Computed values

SrCa3Zn2 (P4mm), Au substituting for Zn (next to 4 Ca and 4 Sr), 1 in 8
functional: HSE06 hybrid DFT
substitution energy: -1.06 eV

cubic aluminum nitride (F-43m), Te atom occupying an Al lattice site (Te_{Al}), 1 out of 27
functional: r2SCAN meta-GGA
substitution energy: 9.90 eV